Crystal	Space group	System	Theory	Typical Ru–Ru nearest-neighbor distance [Å]	Typical separation of Ru from its nearest Al neighbour [Å]	Typical Al–Al nearest-neighbor distance [Å]
cubic Al	Fm3̄m, #225	ruthenium atoms randomly occupying aluminum lattice sites, concentration of 2.9 per 100 host sites	PBEsol	4.38	2.70	2.79